We ran DFT-r2SCAN on LaAg6Ga2 (P4/mmm) and found that its density is 8.79 g/cm³, its energy above competing phases is 37 meV/atom, its cohesive energy is 3.22 eV/atom and its states at Fermi level is 0.40 per eV per atom.

When PbBaSi2O6 (Cmcm) is calculated with DFT-r2SCAN, the density is 5.26 g/cm³, the energy above competing phases is -16 meV/atom and the cohesive energy is 5.92 eV/atom.

When Al3Fe7 (C2/m) is calculated with DFT-r2SCAN, the density is 6.36 g/cm³, the energy above competing phases is 36 meV/atom, the cohesive energy is 4.52 eV/atom and the states at Fermi level is 0.41 per eV per atom.

We ran DFT-r2SCAN on WV2O8 (Cm) and found that its density is 4.81 g/cm³, its energy above competing phases is 23 meV/atom and its cohesive energy is 6.03 eV/atom.

We ran DFT-r2SCAN on Hf3SnC (Cmcm) and found that its density is 12.17 g/cm³, its energy above competing phases is -26 meV/atom, its cohesive energy is 6.71 eV/atom and its states at Fermi level is 0.41 per eV per atom.

We ran DFT-r2SCAN on Mo5SrO8 (P21/c) and found that its density is 7.08 g/cm³, its energy above competing phases is -74 meV/atom and its cohesive energy is 5.93 eV/atom.

When Mg4TeSe3 (Pmn21) is calculated with DFT-r2SCAN, the density is 3.42 g/cm³, the energy above competing phases is 8 meV/atom and the cohesive energy is 3.45 eV/atom.

When Sb4P3S (Pm) is calculated with r2SCAN+rVV10, the density is 5.45 g/cm³, the energy above competing phases is 149 meV/atom, the cohesive energy is 3.02 eV/atom and the states at Fermi level is 0.29 per eV per atom.